DFT results

hexagonal ordered MnS0.5Se0.5 in P-6m2, +1% [1-100] uniaxial strain by GGA-PBE (remark: doubtful) -> density of states N(E) averaged over approximately E_F ± 0.2 eV 0.188 states/eV per atom
orthorhombic Ga1 S4 V1 in Cmmm, at 2.5 GPa by RPBE (remark: doubtful) -> density of states N(E) averaged over approximately E_F ± 0.2 eV 0.390 states/eV per atom
cubic Cu2 Pt1 in Fm-3m by LAK (remark: doubtful) -> density of states N(E) averaged over approximately E_F ± 0.2 eV 0.394 states/eV per atom, average Fermi velocity 3.255 10⁵ m/s
monoclinic Ge1 Ni1 Pt1 Si1 in Pm by GGA-PBEsol -> density of states N(E) averaged over approximately E_F ± 0.2 eV 0.254 states/eV per atom
antiperovskite Co3SnC, (001)-plane biaxial strain: -2.4% by WC -> density of states N(E) averaged over approximately E_F ± 0.2 eV 0.847 states/eV per atom, spin polarization near the Fermi level 1.64 %, max. atomic spin moment m_s 0.550 μ_B, energy relative to the unstrained structure 17.84 meV per atom, half-trace of the in-plane stress tensor (compression negative) -10.81 GPa
hexagonal ordered Ta0.4Nb0.6N in P-6m2 by GGA-PBE (remark: doubtful) -> density of states N(E) averaged over approximately E_F ± 0.2 eV 0.077 states/eV per atom
cubic Ta in Im-3m by WC -> density of states N(E) averaged over approximately E_F ± 0.2 eV 1.363 states/eV per atom, average Fermi velocity 5.866 10⁵ m/s
monoclinic Ga8 Sc1 Sr1 in C2/m by optB88-vdW (remark: doubtful) -> density of states N(E) averaged over approximately E_F ± 0.2 eV 0.403 states/eV per atom
rhombohedral ordered Ta0.5Nb0.5P in R-3m, cell parameters taken from TaNbAs2 by GGA-PBEsol -> density of states N(E) averaged over approximately E_F ± 0.2 eV 0.849 states/eV per atom
tetragonal Cl1 P2 S4 Sc1 in P4/mmm by SCAN -> density of states N(E) averaged over approximately E_F ± 0.2 eV 0.263 states/eV per atom
tetragonal Sn1 Te1 Zr1 in P4/nmm, cell parameters taken from ZrGeTe by DFT-LDA -> density of states N(E) averaged over approximately E_F ± 0.2 eV 0.266 states/eV per atom, arithmetic mean of the Voigt and Reuss shear moduli 88.15 GPa, polycrystalline Young's modulus (Hill) 222.2 GPa, second-order elastic constant C11 243.2 GPa, second-order elastic constant C12 140.3 GPa, second-order elastic constant C13 93.55 GPa
hexagonal N1 Zr1 in P63/mmc by r²SCAN -> density of states N(E) averaged over approximately E_F ± 0.2 eV 0.262 states/eV per atom, arithmetic mean of the Voigt and Reuss shear moduli 152.9 GPa, polycrystalline Young's modulus (Hill) 383.3 GPa, second-order elastic constant C11 501.5 GPa, second-order elastic constant C12 147.6 GPa, second-order elastic constant C13 121.3 GPa; vs experiment: N1 Zr1 (NaCl type, Fm-3m): shear modulus 159 GPa; N1 Zr1 (fcc, Fm-3m): Young's modulus 510 GPa
orthorhombic ordered Nb0.5Ta0.5VSi2 in Pmmm by GGA-PBE -> density of states N(E) averaged over approximately E_F ± 0.2 eV 0.588 states/eV per atom
orthorhombic Al1 Au1 Ge2 Sc2 in Pmm2 by DFT-LDA -> density of states N(E) averaged over approximately E_F ± 0.2 eV 0.453 states/eV per atom
monoclinic Hf1 Si4 Ta2 W1 in Pm by DFT-LDA -> density of states N(E) averaged over approximately E_F ± 0.2 eV 0.473 states/eV per atom
anti-NiAs-type NbN, -1% [0001] uniaxial strain by r²SCAN -> density of states N(E) averaged over approximately E_F ± 0.2 eV 0.186 states/eV per atom, average Fermi velocity 4.576 10⁵ m/s, energy relative to the unstrained structure 2.073 meV per atom, uniaxial stress σ (positive in tension) -5.843 GPa
orthorhombic Cu4 Pt1 in Immm, biaxially strained by +2.4% in the (001) plane, cell otherwise fixed by WC -> density of states N(E) averaged over approximately E_F ± 0.2 eV 0.354 states/eV per atom
tetragonal As3 Ga1 Sb2 in I-4m2, cell parameters taken from In2GaAs3 by DFT-LDA -> density of states N(E) averaged over approximately E_F ± 0.2 eV 0.468 states/eV per atom
rhombohedral Al1 As1 Bi1 P1 in R3m by GGA-PBE -> density of states N(E) averaged over approximately E_F ± 0.2 eV 0.281 states/eV per atom
tetragonal Ir1 Rh1 in P4/mmm, (001)-plane biaxial strain: -2.25% by DFT-LDA -> density of states N(E) averaged over approximately E_F ± 0.2 eV 1.122 states/eV per atom, average Fermi velocity 6.039 10⁵ m/s
hexagonal Mg1 Pb3 in P-6m2 by SCAN -> density of states N(E) averaged over approximately E_F ± 0.2 eV 0.475 states/eV per atom, average Fermi velocity 10.97 10⁵ m/s
hexagonal Al1 Be1 in P-6m2, at 4 GPa by LAK -> density of states N(E) averaged over approximately E_F ± 0.2 eV 0.360 states/eV per atom, average Fermi velocity 12.56 10⁵ m/s
antiperovskite Cr3GaN, (001)-plane biaxial strain: -1% by DFT-LDA -> density of states N(E) averaged over approximately E_F ± 0.2 eV 0.960 states/eV per atom
PtV2P2Br2 in C2/m, -1% uniaxial strain along [100] by GGA-PBE -> density of states N(E) averaged over approximately E_F ± 0.2 eV 0.539 states/eV per atom, energy relative to the unstrained structure 0.829 meV per atom, uniaxial stress σ (positive in tension) -1.298 GPa
orthorhombic As1 Ga3 N2 in Imm2, [100]–[010] shear strain: +6.75% by WC -> density of states N(E) averaged over approximately E_F ± 0.2 eV 0.051 states/eV per atom, energy relative to the unstrained structure 9.018 meV per atom, shearing stress (τ) 2.895 GPa
tetragonal O3 Ru1 Sb1 in P4mm by PBE+rVV10L+U -> density of states N(E) averaged over approximately E_F ± 0.2 eV 0.429 states/eV per atom
CoNi3Ge2Si2 in Pm, +1% biaxial strain in the (001) plane by AM05 -> density of states N(E) averaged over approximately E_F ± 0.2 eV 0.296 states/eV per atom, energy relative to the unstrained structure 2.298 meV per atom, half-trace of the in-plane stress tensor (compression negative) 2.886 GPa
NaCl-type HgS, cell parameters taken from CdS by GGA-PBEsol -> density of states N(E) averaged over approximately E_F ± 0.2 eV 0.442 states/eV per atom, average Fermi velocity 5.983 10⁵ m/s
trigonal ordered Ta0.5Nb0.5N in P3m1 by GGA-PBE -> density of states N(E) averaged over approximately E_F ± 0.2 eV 0.253 states/eV per atom, average Fermi velocity 3.576 10⁵ m/s
trigonal In1 Mn2 O6 Sc1 in P-3m1, spin polarisation off by optB88-vdW -> density of states N(E) averaged over approximately E_F ± 0.2 eV 0.686 states/eV per atom
monoclinic Ge1 Ir1 Pt1 Si1 in P21/m, -4.5% [010] uniaxial strain by RPBE -> density of states N(E) averaged over approximately E_F ± 0.2 eV 0.214 states/eV per atom
trigonal Nb1 S2 in P-3m1 by GFN1-xTB (tight binding) -> density of states N(E) averaged over approximately E_F ± 0.2 eV 1.106 states/eV per atom, average Fermi velocity 2.088 10⁵ m/s